HSE06 ΔSCF on r²SCAN+rVV10 geometries gives a C atom (bonded to 3 C and Hf; one of 2 alike) of intact adsorbed Hf(MeCp)2Me(OMe) on non-crystalline SiO2 carrying 4.1 fluorine atoms per nm² of surface (coverage 0.69 × 10¹⁴ cm⁻²) (remark: not checked against measurements; one small patch, and a learned potential made the glass; the surface is metastable, as it has a lower form; partly dissociated, with a bond stretched by over 18%) a core-level C 1s binding-energy shift (relative to C bonded to 3 C and Hf in gaseous Hf(MeCp)2Me(OMe)) of 0.55 eV.
PBEsol ΔSCF on r²SCAN+rVV10 geometries predicts that a C atom (in C5H9O2; bonded to 3 H and C; one of 3 alike) of reacted tBuCOOH (split into C5H9O2 (on Hf) and H (on O)) on amorphous HfO2 with 6.7 OH per nm² (coverage 0.84 per nm²) (remark: not checked against measurements; one small patch, and a learned potential made the glass; other products may be lower) has a core-level C 1s binding-energy shift (relative to C bonded to 3 H and C in gaseous tBuCOOH, a mean over 3 such atoms) of -0.77 eV.
PBEsol ΔSCF on r²SCAN+rVV10 geometries predicts that a C atom (bonded to 3 H and N; one of 4 alike) of intact adsorbed Hf(NEtMe)4 on bare, unpassivated (10-10) AlN (coverage 0.59 × 10¹⁴ cm⁻²) (remark: not checked against measurements; partly dissociated, with a bond stretched by over 18%; at best metastable, as a reacted form is lower) has a core-level shift of C 1s, referenced to C bonded to 3 H and N in isolated Hf(NEtMe)4, mean of 4 such atoms of -0.50 eV.
PBEsol ΔSCF on r²SCAN+rVV10 geometries predicts that a C atom (bonded to 3 H and C; 2.4 Å above the adsorbate-free surface's top heavy atom) of intact adsorbed acetylacetone (enol) on (0001) face of alpha-phase Al2O3, hydroxylated to 5.1 terminally bound and 5.1 bridge-bonded OH per nm² (coverage 0.73 × 10¹⁴ cm⁻²) (remark: not checked against measurements; a bond of the surface opens) has a ΔBE(C 1s) vs. C bonded to 3 H and C in Hacac(g) (heavy neighbor at 1.49 Å) of 0.57 eV.
PBEsol ΔSCF on r²SCAN+rVV10 geometries gives a C atom (bonded to 2 H, C and Al; one of 2 alike) of intact adsorbed AlEt3 on bare β-Si3N4 (0001) surface (coverage 0.67 × 10¹⁴ cm⁻²) (remark: not checked against measurements; the surface is metastable, as it has a lower form; at best metastable, as a reacted form is lower) a binding-energy shift ΔEB of the C 1s level relative to C with 2 H, C and Al as neighbors in gaseous Et3Al of 0.12 eV.
HSE06 ΔSCF on r²SCAN+rVV10 geometries gives a C atom (in C4H10AlO; bonded to H, O and 2 C) of the adsorbed product of the step O-H* + AlMe2(OiPr) → O-AlMe(OiPr)* + CH4 on hydroxylated monoclinic ZrO2(001) surface (7.5 bridging OH/nm²) (coverage 0.93 × 10¹⁴ cm⁻²) (remark: not checked against measurements; the product may have lower forms) a C 1s core-level shift with respect to C bound to H, O and 2 C in gas-phase dimethylaluminum isopropoxide of -0.89 eV.
RPBE ΔSCF on r²SCAN+rVV10 geometries predicts that a C atom (bonded to H and 2 C, and to Ru of the surface; C-C 1.44 to 1.48 Å, C-surface Ru 2.17 Å; one of 2 alike) of intact adsorbed Mo(C6H6)2 on clean (0001) surface of ruthenium (coverage 0.99 × 10¹⁴ cm⁻²) (remark: not checked against measurements; partly dissociated, with a bond stretched by over 18%; at best metastable, as a reacted form is lower) has a core-level C 1s binding-energy shift (relative to C bonded to H, 2 C and Mo in gaseous Mo(C6H6)2, after adding the adsorbate-free surface's work function) of -1.17 eV.
r²SCAN ΔSCF on r²SCAN+rVV10 geometries gives a C atom (in CO; bonded to O, and to Ti of the surface) of the adsorbed product of the step CCTBA → CO* + C11H10Co2O5* (CCTBA dissociates at its Co-C bond) on bare TiN(100) (coverage 0.86 per nm²) (remark: not checked against measurements; the product may have lower forms) a core-level C 1s binding-energy shift (relative to C bonded to O and Co in gaseous CCTBA, a mean over 6 such atoms, after adding the adsorbate-free surface's work function) of -4.60 eV, an initial-state part of the C 1s shift (relative to C bonded to O and Co in gaseous CCTBA, a mean over 6 such atoms, after adding the adsorbate-free surface's work function) of -1.22 eV and a final-state (screening) part of the C 1s shift (relative to C bonded to O and Co in gaseous CCTBA, a mean over 6 such atoms, after adding the adsorbate-free surface's work function) of -3.38 eV.